Calculated properties

Formula  Case  Theory  Remark  Shortest bond length Ta-Ta [Å]  Longest bond length Ta-Ta [Å]  Bond length Ta-Cl (to the adsorbate) [Å]
bare Ta(110) slab  surface Ta atom (bonded to 10 Ta, and to Cl of the adsorbate; level with the adsorbate-free surface's top heavy atom; one of 4 alike) beside reacted SiH2Cl2 (split into SiH (on Ta), H (on Ta) and 2 × Cl (on Ta)), at a coverage of 0.81/nm²  r2SCAN+rVV10  other products may be lower  2.78  3.41  2.54